Simulation summary

formula, space group, method, electronic DOS at the Fermi energy [per eV per atom]
Pd3ScS4, "Pm-3n, no. 223", DFT-r2SCAN, 0.49
LaCoCuGe2, "I-4m2, no. 119", DFT-r2SCAN, 0.33
LaTiGe3, "P6_3/mmc, no. 194", DFT-r2SCAN, 0.25
YInSn2, P4/mmm, DFT-r2SCAN, 0.42
BaIrAs2, Cmcm, DFT-r2SCAN, 0.35
SrNiSi, "P2_1/c, no. 14", DFT-r2SCAN, 0.38
Ca2PdZn, "P4/mmm, no. 123", DFT-r2SCAN, 0.63
Zr2Ru3Al, P4/mmm, DFT-r2SCAN, 0.29
Cr3B2, "P4/mbm, no. 127", DFT-r2SCAN, 0.66
La2RuCu, "Amm2, no. 38", DFT-r2SCAN, 0.67
VNi12Sb3, "P4/mmm, no. 123", DFT-r2SCAN, 0.76
Sc5Co4In, "P4/mmm, no. 123", DFT-r2SCAN, 0.34
MnNiSi, "P2_1/m, no. 11", DFT-r2SCAN, 0.25
HfTi5C6, "C2/m, no. 12", DFT-r2SCAN, 0.13
ZrTa2Ru2, "Cmcm, no. 63", DFT-r2SCAN, 0.59
La8RuPd2C, "P2/m, no. 10", DFT-r2SCAN, 0.90
W2Ru3Ga, "P4/mmm, no. 123", DFT-r2SCAN, 0.73
HfTi4Ru5, "P4/mmm, no. 123", DFT-r2SCAN, 0.22
LaAu4Al8Si, "P4mm, no. 99", DFT-r2SCAN, 0.27
LaY4Al5, P4/mmm, DFT-r2SCAN, 0.35
Cr2NiPt5, "Pbam, no. 55", DFT-r2SCAN, 0.78
Ca3IrN3, "Cmcm, no. 63", DFT-r2SCAN, 0.42
ErZn2, "Imma, no. 74", DFT-r2SCAN, 0.48
V4GaSiN2, "P-6m2, no. 187", DFT-r2SCAN, 0.70